Calculated properties

With GGA-PBEsol, we obtain for Ir2Pt4InSn (space group P4/mmm) a crystal density of 18.48 g/cm3, an energy relative to competing phases of 143 meV per atom and a DOS(EF) of 0.65 per eV per atom. With r²SCAN, we obtain for monoclinic Ba2Hf3O8 (space group C2/m) a crystal density of 7.31 g/cm3, an energy relative to competing phases of 104 meV per atom and a cohesive energy of 7.11 eV/atom. With r²SCAN, we obtain for orthorhombic Ba2In2O4(O2) (space group Amm2) a crystal density of 6.43 g/cm3, an energy relative to competing phases of 125 meV per atom and a cohesive energy of 4.61 eV/atom. With r²SCAN, we obtain for hexagonal CaC6 (space group P6/mmm) a crystal density of 2.56 g/cm3, an energy relative to competing phases of 40 meV per atom, a cohesive energy of 6.89 eV/atom and a DOS(EF) of 0.22 per eV per atom. With rev-vdW-DF2, we obtain for rhombohedral InAs2Se2 (space group R-3m) a crystal density of 6.07 g/cm3, an energy relative to competing phases of 56 meV per atom and a DOS(EF) of 0.46 per eV per atom. With GGA-PBEsol, we obtain for tetragonal Li3PtGe3 (space group P-4m2) a crystal density of 6.70 g/cm3, an energy relative to competing phases of 37 meV per atom and a DOS(EF) of 0.19 per eV per atom. Calculations on triclinic Zr2TiS3Cl3 (space group P-1) with r2SCAN+rVV10 yield a crystal density of 3.66 g/cm3, an energy relative to competing phases of 17 meV per atom, a cohesive energy of 5.28 eV/atom and a DOS(EF) of 0.14 per eV per atom. With r2SCAN+rVV10, we obtain for trigonal TlGeAs (space group P-3m1) a crystal density of 7.64 g/cm3, an energy relative to competing phases of 59 meV per atom, a cohesive energy of 3.14 eV/atom and a DOS(EF) of 0.30 per eV per atom.